Al(CH3CH(CH2)CH3)F on the Al/Rh-terminated RhAl(110) surface was studied in rev-vdW-DF2 (remark: this method missed its lab check), where its formation energy (against Al(s), CH4(g), HF(g) and H2(g)) equals -0.67 eV.
Within rev-vdW-DF2, Al(Me-amd)(C2H5) on the Al/Co-terminated CoAl(110) surface (Me-amd: N,N'-dimethylacetamidinate) (remark: this method missed its lab check) is found to have a formation energy (against Al(s), CH4(g), NH3(g) and H2(g)) of 2.81 eV.
Within r2SCAN+rVV10//rev-vdW-DF2, MoCp(CO)2 adsorbed on Mo(110) (remark: the same calculation in rev-vdW-DF2 missed its lab check) is found to have a formation energy (against Mo(s), CH4(g), H2O(g) and H2(g)) of 5.68 eV.
CHCH(C)O adsorbed on Ir(211) was studied in rev-vdW-DF2 (remark: this method missed its lab check), where its formation energy (against CH4(g), H2O(g) and H2(g)) equals 3.49 eV.
SiBr2Cl on Si-terminated TaSi2(10-12) was studied in optB88-vdW//rev-vdW-DF2 (remark: the same calculation in rev-vdW-DF2 missed its lab check; some starts fell apart, so it may be short-lived), where its formation energy (against HCl(g), SiH4(g), HBr(g) and H2(g)) equals -3.47 eV.
Me-amd adsorbed on Si-terminated MnP-type RhSi(011) (axes b < a < c) (Me-amd: N,N'-dimethylacetamidinate) was studied in RPBE//rev-vdW-DF2 (remark: the same calculation in rev-vdW-DF2 missed its lab check), where its formation energy (against CH4(g), NH3(g) and H2(g)) equals 4.40 eV.
Within RPBE//rev-vdW-DF2, P(ads) on NiSi(111), Ni/Si-terminated (remark: the same calculation in rev-vdW-DF2 missed its lab check) is found to have a formation energy (against PH3(g) and H2(g)) of -0.87 eV.
Within HISS, amorphous indium zinc oxide (1:1 In:Zn) with one O replaced by N (O position, pre-defect bond distances (Å): 1.95 (Zn), 2.07 (In), 2.08 (Zn), 2.14 (In), E_C − E_F = 0, ref. ½N2 and ½O2) (remark: a learned potential made the glass; not checked against measurements, and a related check on crystals missed; one site in one model) is found to have a formation energy (charge +1) of 6.85 eV and a formation energy (charge -1) of 3.80 eV.
Within rev-vdW-DF2, CCO adsorbed on the Rh(211) surface precovered with 16.9 × 10^14 O atoms/cm² (surface cell area 1.07 nm²) (remark: this method missed its lab check on clean surfaces; the surface itself rearranges; the layer rearranges into a lower form than its reference; may include a further rebuilding of the surface; the layer is metastable) is found to have a formation energy (against CH4(g), H2O(g) and H2(g)) of 3.49 eV and a change in adsorption energy from the clean surface (positive if weaker) of 1.02 eV.
Within rev-vdW-DF2, CoCp(CO) adsorbed on Co/Si-terminated CoSi2(110) (remark: this method missed its lab check) is found to have a formation energy (against Co(s), CH4(g), H2O(g) and H2(g)) of 5.67 eV.
Within rev-vdW-DF2, CH2CCH adsorbed on N-terminated ε-TaN(10-11) (remark: this method missed its lab check) is found to have a formation energy (against CH4(g) and H2(g)) of 1.45 eV.
Within r2SCAN+rVV10//rev-vdW-DF2, NH2 adsorbed on Ru(0001) precovered with 0.6 cymene per nm² (1.59 nm² cell, cymene: p-cymene) (remark: the same calculation in rev-vdW-DF2 missed its lab check on clean surfaces) is found to have a formation energy (against NH3(g) and H2(g)) of -0.73 eV.
Al(CH3)3Cl/IrAl(110) with mixed Al/Ir termination was studied in r2SCAN+rVV10//rev-vdW-DF2 (remark: the same calculation in rev-vdW-DF2 missed its lab check), where its formation energy (against Al(s), CH4(g), HCl(g) and H2(g)) equals -0.54 eV.
one F atom replacing one O atom in amorphous In-Ga-Zn oxide (In:Ga:Zn atomic ratio 2:1:1) (O position with first-shell Zn at 1.91, 1.95 Å and In at 2.13, 2.14 Å in the undefected host, E_F at the CB minimum, (1/2)F2 and (1/2)O2 as energy references) was studied in DD-PBE0 (remark: a learned potential made the glass; not checked against measurements; one site in one model; may include the glass's own relaxation; includes a lasting rearrangement of the glass), where its formation energy (charge -1) equals 0.30 eV.
one Cl atom replacing one O atom in amorphous In-Ga-Zn oxide (In:Ga:Zn atomic ratio 10:1:1) (O site with d(O–Ga) = 1.86 Å and d(O–In) = 2.18, 2.24, 2.28 Å in the defect-free cell, ε_F at CBM, μ = ½E(Cl2) and ½E(O2)) was studied in HISS (remark: a learned potential made the glass; not checked against measurements; one site in one model; the ion has left its site, so it's more like an interstitial near a neutral vacancy; includes a lasting rearrangement of the glass), where its formation energy (charge -1) equals 2.47 eV.
one F atom replacing one O atom in amorphous In-Ga-Zn oxide (In:Ga:Zn atomic ratio 1:1:2) (site: O, original coordination: 2 Zn (1.88, 1.88 Å) + 1 In (2.08 Å), Fermi level: CBM, reference states: ½F2 and ½O2) was studied in r²SCAN (remark: a learned potential made the glass; not checked against measurements; one site in one model; may include the glass's own relaxation; in a larger cell the conduction band may take its electrons; includes a lasting rearrangement of the glass), where its formation energy (charge -1) equals 0.59 eV.